Calculated properties

ωB97M-V//ωB97X-D3(BJ) predicts that gaseous Ni(OMe)2 (name: dimethoxonickel) (remark: the singlet is spin-contaminated, so the true gap is probably about twice this) has an electronic energy of the singlet relative to the triplet of 0.55 eV.

PBE0-D3(BJ)//ωB97X-D3(BJ) predicts that gaseous Ti(OH)⁻ (triplet, anion of: hydroxotitanium) (remark: the singlet is spin-contaminated, so the true gap is probably about twice this) has an electronic energy of the singlet relative to the triplet of 0.39 eV.

B2GP-PLYP-D3(BJ)//ωB97X-D3(BJ) predicts that gaseous NbOBr (name: bromooxoniobium) (remark: the singlet is spin-contaminated, so the true gap is probably about twice this) has an electronic energy of the singlet relative to the triplet of 0.28 eV.

PBE0-D3(BJ)//ωB97X-D3(BJ) gives gaseous PtOF2 (name: difluorooxoplatinum) (remark: the singlet is spin-contaminated, so the true gap is probably about twice this) an electronic energy of the singlet relative to the triplet of 0.11 eV.